Compound & Symmetry & System & Method & Remark & Result \\
\hline
Bi₂Pd₆Sr₃Sb & No. 164 & v_Pd× center, supercell of 36 atoms & HSE12s & - & density of states within about 0.4 eV of the Fermi level 0.270 states/eV per atom \\
Al₈Au & No. 139 & (110) face, 12.0 Å thick & MACE-MPA-0 (machine-learned potential) & - & surface energy 0.93 J/m² \\
Sr3Mg2In9 & C2/m & Ge substituting for In (8-fold site), 1 in 18 & HSE & - & density of states within about 0.4 eV of the Fermi level 0.336 states/eV per atom \\
Rh3Ga & Pm-3m & - & HSE & - & density of states within about 0.2 eV of the Fermi level 0.641 states/eV per atom; mean Fermi velocity 4.754 10⁵ m/s \\
PtMnBaO₆ & No. 149 & (112̄0) face, 5.1 Å thick & BLYP & - & largest spin moment on one atom 1.456 μB \\
Cu₅Pt₅Y₂ & No. 47 & Pt_Cu× center (next to 3 Cu and 5 Pt), supercell of 24 atoms & r²SCAN & - & mean outward shift of the defect site's first shell of neighbours 0.053 Å; largest shift of a host atom 0.128 Å \\
MnFe2Ni2 & P4/mmm & - & PBEsol+DMFT & - & largest lasting moment of a d shell in the paramagnet 3.364 μB; largest instantaneous moment of a d shell 3.554 μB \\
CrIr4Rh2Pd & P-4m2 & - & PET-OMat-S (machine-learned potential) & - & volume 14.1 Å³ per atom \\
BiCuBaAs & No. 129 & v_Bi× center, supercell of 32 atoms & HSE & - & density of states within about 0.4 eV of the Fermi level 0.465 states/eV per atom \\
CaRuRhAs2 & I-4m2 & - & r²SCAN & - & formation energy -0.81 eV per atom \\
IrSF & No. 156 & two-dimensional crystal, 2L & EV93 & doubtful & electron affinity 3.38 eV \\
wolframite-type TaScO₄ & - & Hf_Ta center, substituted fraction x = 1/4 & DD-r2SCANH & - & calculated widest gap near the Fermi level 5.263 eV; calculated gap between filled and empty levels 0.000 eV; net spin moment of the cell 1 μB; largest spin moment on one atom 0.267 μB \\
InCdCsP₂ & No. 12 & S_P center (3-fold site), substituted fraction x = 1/12 & HSE & - & calculated widest gap near the Fermi level 1.003 eV; calculated gap between filled and empty levels 0.000 eV \\
MoCu5 & P4/mmm & - & r2SCAN+D3(BJ) & - & volume 11.9 Å³ per atom \\
AlCdAsSe & No. 160 & (112̄0) face, 6.2 Å thick & PET-OMAD-S (machine-learned potential) & - & surface energy 0.55 J/m² \\
PdPtRuTa & No. 47 & Oᵢ× center, supercell of 32 atoms & HISS & - & density of states within about 0.4 eV of the Fermi level 0.418 states/eV per atom \\
PdIr₂Y₃ & No. 12 & Pt_Pd center, substituted fraction x = 1/4 & optB88-vdW & - & density of states within about 0.4 eV of the Fermi level 0.455 states/eV per atom \\
V₁₀Ge₇ & No. 162 & - & r²SCAN & - & formation energy -0.36 eV per atom \\
Sn₂Au₂CuAg & No. 71 & (100) face, 7.9 Å thick & r²SCAN & - & mean distance to the nearest neighbour 2.689 Å; distance between the film's outermost nuclei 6.020 Å; shortest distance between two atoms 2.627 Å \\
PtCoRuTa & No. 47 & Rh_Co center, substituted fraction x = 1/8 & HSE & - & substitution energy -1.38 eV \\
2H-SnS2 & P-3m1 & Ge substituting for Sn, 1 in 9 & BEEF-vdW & doubtful: it includes the strain energy of another functional's geometry & substitution energy 0.79 eV \\
monoclinic AgCNS & - & - & r²SCAN & - & mean distance from Ag to its nearest neighbour 2.123 Å \\
Cr₂Te₂BrI & No. 25 & - & rVV10 & - & volume 28.6 Å³ per atom \\
Pt₁₄CrNb & No. 2 & - & HSE & - & density of states within about 0.4 eV of the Fermi level 0.691 states/eV per atom; spin polarisation near the Fermi level 15.52 %; largest spin moment on one atom 3.251 μB \\